hexagonal Ti2SiGe [P-6m2, hexagonal], (11-20) face, film thickness 7.0 Å; LDA; work function Φ: 3.70 eV
CuHFCl [R3m], sheet, 2 layers; PBE+D2 (remark: doubtful); work function Φ: 9.31 eV
C4Si [R-3m], (10-11) surface, 7.1 Å film; LDA; work function Φ: 5.77 eV
beta-tin Si, (0 0 1) face, film thickness 10.6 Å; r2SCAN; work function Φ: 4.44 eV; vs lab value: Si (Fd-3m): work function 4.8 eV (single crystal, (001) face, clean 2x1 reconstructed surface, doping below 1e18 cm-3, photoemission yield spectroscopy)
WGeSi, slab model of the (100) surface, about 8 Å thick, with carbon in place of the outermost germanium; LDA; work function Φ: 4.97 eV
LiZn, slab model of the (001) surface, about 7 Å thick, with magnesium in place of the outermost lithium; PBE; work function Φ: 3.45 eV
D019 WIr3, (0001) face, film thickness 11.0 Å; LDA; work function Φ: 5.71 eV
Fe, (111) film, about 12 Å thick; PBEsol; work function Φ: 4.06 eV
ZrTiN2 [Pmmn], (100) surface, 7.7 Å film; PBE; work function Φ: 3.53 eV
Ga2TeSe, neutral Ga-on-Se antisite (Ga_Se) in a sheet, 36-atom simulation cell; PBE+D3(BJ) (remark: doubtful); work function Φ: 4.83 eV
ZrGe, slab model of the (10-10) surface, approximately 10 Å thick; PBE; work function Φ: 4.32 eV
Li3Bi, slab model of the (0001) surface, about 8 Å thick, with potassium in place of the outermost lithium; PBE; work function Φ: 1.78 eV
orthorhombic TiNbMo2 [Imm2, orthorhombic], (0 1 0) face, film thickness 8.8 Å; r2SCAN+rVV10; work function Φ: 4.59 eV
Nb2CP [P63/mmc], (11-20) surface, 8.2 Å film; rev-vdW-DF2; work function Φ: 4.41 eV
WGe2 [I4/mmm], (001) surface, 8.2 Å film; PBEsol; work function Φ: 4.57 eV
monoclinic NiAg2Cu2Al5 [Cm, monoclinic], (0 1 0) face, film thickness 6.1 Å; PBE; work function Φ: 4.53 eV
tetragonal Ni2B [I4/mcm, tetragonal], (1 0 1) face, film thickness 6.5 Å; LDA; work function Φ: 5.07 eV
B2 ScRh, (1 1 0) face, film thickness 9.0 Å; SCAN; work function Φ: 4.15 eV
hexagonal NiAg [P-6m2, hexagonal], (11-20) face, film thickness 5.4 Å; r2SCAN; work function Φ: 4.24 eV
hexagonal CoAg [P-6m2, hexagonal], (11-20) face, film thickness 5.3 Å; PBEsol; work function Φ: 4.41 eV
hcp Ni, (0001) face, film thickness 8.0 Å; r2SCAN (remark: doubtful: the cells may be in different spin or electronic states, so their differences needn't come from the stated change); work function Φ: 5.26 eV; vs lab value: Ni (phase not stated): work function 5.22 eV (one particular crystal face)
Ta2PdS6, Ta-site W (W_Ta) in a sheet, 25% W doping; PBE; work function Φ: 5.19 eV
tetragonal CuAuSn [I4/mmm, tetragonal], (0 0 1) face, film thickness 12.8 Å; LDA; work function Φ: 4.71 eV
orthorhombic ScVTe10 [Amm2, orthorhombic], two-dimensional structure, 2-layer slab; PBE+D3(BJ) (remark: doubtful); work function Φ: 4.48 eV